{"formula": "ordered Sn₀.₂₅Ge₀.₂₅Si₀.₅O₂", "sg": "Immm, No. 71", "xc": "DFT-r2SCAN", "remark": "without LO-TO splitting", "highest-frequency Γ mode without LO–TO splitting [cm^-1]": 913}
{"formula": "ordered Cs₀.₅Rb₀.₅LiZnO₂", "sg": "C222, No. 21", "case": "-2% uniaxial strain along [001]", "xc": "r²SCAN+D3(BJ)-ATM", "remark": "without LO-TO splitting", "highest-frequency Γ mode without LO–TO splitting [cm^-1]": 579}